PBE with harmonic transition-state theory and trapping run on H in the W matrix with 20 ppm Ti solute at a temperature of 270 °C finished: log₁₀ of the effective diffusivity D_eff in m²/s = -8.557, log10 of the permeability P in mol m^-1 s^-1 Pa^-0.5 = -18.07
PBE with harmonic transition-state theory and trapping run on H in W with 200 ppm Hf at 280 °C and +0.8 GPa (remark: positive pressure is hydrostatic tension) finished: log₁₀ of the effective diffusivity D_eff in m²/s = -8.538, log10 of the permeability P in mol m^-1 s^-1 Pa^-0.5 = -17.74